Computed values

Within rVV10, Hf2TiV2Se10 (P-3m1) is found to have an elastic stiffness c44 of 13.56 GPa and a Hill-averaged Poisson ratio of 0.267.